{"formula": "Mn2 Nb1 O7 P1", "sg": "Cm", "xc": "HSE", "computed direct band gap [eV]": 4.13}
{"formula": "As2 Ba2 Zn1", "sg": "Ibam", "xc": "GW (G0W0@r²SCAN)", "computed direct band gap [eV]": 1.53, "quasiparticle weight at the valence band maximum": 0.76, "Z_CBM": 0.78, "computed band gap including spin-orbit coupling [eV]": 1.32, "computed min. direct gap (incl. SOC) [eV]": 1.44}
{"formula": "YAgS2", "sg": "R-3m", "xc": "HSE", "computed direct band gap [eV]": 3.70, "computed band gap including spin-orbit coupling [eV]": 3.04}
{"formula": "Ca3PdP2", "sg": "Pnma", "xc": "HSE", "computed direct band gap [eV]": 0.76, "computed band gap including spin-orbit coupling [eV]": 0.70}
{"formula": "Tm2MoSbO8", "sg": "Cmmm", "xc": "HSE", "remark": "4f levels left out", "computed direct band gap [eV]": 2.97}
{"formula": "Cl9 Cr2 Pb1 Rb3", "sg": "C2", "xc": "r²SCAN+U+rVV10", "computed direct band gap [eV]": 0.98, "computed band gap including spin-orbit coupling [eV]": 0.90}
{"formula": "Sr2Cr2OSe2F2", "sg": "I4/mmm", "xc": "HSE", "computed direct band gap [eV]": 1.74}
{"formula": "Al1 P1 S4", "sg": "P222", "xc": "HSE", "computed direct band gap [eV]": 3.87, "computed band gap including spin-orbit coupling [eV]": 3.67}
{"formula": "Gd1 Rb2 Te4 Y1", "sg": "P-3m1", "xc": "r²SCAN+rVV10", "computed direct band gap [eV]": 1.66, "computed band gap including spin-orbit coupling [eV]": 1.39}
{"formula": "Ge1 Hf1 Li4 O6", "sg": "C2", "xc": "HSE", "computed direct band gap [eV]": 5.93, "computed band gap including spin-orbit coupling [eV]": 5.84, "computed min. direct gap (incl. SOC) [eV]": 5.88}
{"formula": "H2 Se1 Te1 Y2", "sg": "P-3m1", "xc": "HSE", "computed direct band gap [eV]": 2.43, "computed band gap including spin-orbit coupling [eV]": 2.14, "computed min. direct gap (incl. SOC) [eV]": 2.14}
{"formula": "VP4", "sg": "C2/c", "xc": "HSE", "computed direct band gap [eV]": 1.26}